Computed values

crystal; space group; system; method; result
BaPr2Sc2O7; I4/mmm; -; MACE-MPA-0 (machine-learned potential); min. optical phonon freq. at Γ (imag. as negative) -53.15 1/cm
potassium zinc hydride K2ZnH4; I4/mmm; -; SevenNet-0 (machine-learned potential); min. optical phonon freq. at Γ (imag. as negative) 87.93 1/cm
Pt2Al3; P-3m1; -1.2% uniaxial strain along [0001]; MEAM (force field); min. optical phonon freq. at Γ (imag. as negative) 142.7 1/cm
MnWP2; P63/mmc; -; DFT-LDA; min. optical phonon freq. at Γ (imag. as negative) 108.5 1/cm
Sb2GaPAs2; Imm2; with the lattice vectors of In2GaPAs2; MACE-MPA-0 (machine-learned potential); min. optical phonon freq. at Γ (imag. as negative) 15.97 1/cm
TiZrCN; P4/mmm; -; DFT (PBEsol); min. optical phonon freq. at Γ (imag. as negative) 249.4 1/cm
Pd-Cu-Zn compound PdCuZn4; C2/m; -; PET-OMAD-S (machine-learned potential); min. optical phonon freq. at Γ (imag. as negative) 106.4 1/cm
B2Al2AsSb3; Fmm2; -; DFT (PBEsol); min. optical phonon freq. at Γ (imag. as negative) 72.86 1/cm
sodium lithium copper carbide Na2LiCu3C6; R32; -; DFT (PBEsol); "min. optical phonon freq. at Γ (imag. as negative) 44.55 1/cm; onset energy of strong light absorption (abs. coeff. 10/μm) 2.000 eV; reflectance (589 nm) 25.14 %; refractive index at 589 nm 2.836; optical constant k at λ = 589 nm 0.663; refractive index at 193 nm 1.535"
β-InSe; -; -; optPBE-vdW; min. optical phonon freq. at Γ (imag. as negative) 15.94 1/cm
Sn-Pt-Ni compound SnPtNi6; P4/mmm; -; MACE-MPA-0 (machine-learned potential); min. optical phonon freq. at Γ (imag. as negative) 66.29 1/cm
Cd2Zn4S3Se3; P3m1; -; DFT (PBEsol); min. optical phonon freq. at Γ (imag. as negative) 26.92 1/cm
Pt2NiCuAl6; Amm2; -; EAM (force field); min. optical phonon freq. at Γ (imag. as negative) -62.41 1/cm
Ta-Ir-Co compound Ta2Ir5Co; Amm2; -; PET-OMat-S (machine-learned potential); min. optical phonon freq. at Γ (imag. as negative) 90.76 1/cm
nickel hafnium silicide Ni4HfSi3; Cmm2; -; DFT (r2SCAN); min. optical phonon freq. at Γ (imag. as negative) 81.87 1/cm
AgScSe2; P42/m; -; DFT (PBEsol); "min. optical phonon freq. at Γ (imag. as negative) 16.77 1/cm; one-third of the trace of the high-frequency dielectric tensor 6.124; polarization-averaged long-wavelength refractive index 2.475"